## BaNi2SiO6 in No. 188
r2SCAN+U results
atomic volume: 12.5 A^3/atom

## Os2Si in No. 194
r2SCAN results
atomic volume: 13.5 A^3/atom

## B8O3S6 in No. 5
r2SCAN+rVV10 results
atomic volume: 14.1 A^3/atom

## Nb3V2Te4 in No. 10
r2SCAN results
atomic volume: 31.2 A^3/atom

## LaMg2MnGaP4 in No. 8
r2SCAN+rVV10 results
atomic volume: 22.2 A^3/atom

## ZrAu2Al2 in No. 23
r2SCAN results
atomic volume: 18.2 A^3/atom

## YGe3N3 in No. 162
r2SCAN results
atomic volume: 16.2 A^3/atom

## Sc29Ta8Ag38Al5 in No. 121
r2SCAN results
atomic volume: 19.1 A^3/atom